Computed values

HSE06 run on Cs2KLa3Te5Se (P1) (remark: doubtful: it includes the strain energy of another functional's geometry) finished: energy of mixing from Cs2KLa3Te6 and Cs2KLa3Se6 in the C2/m structure = 4.043 meV/atom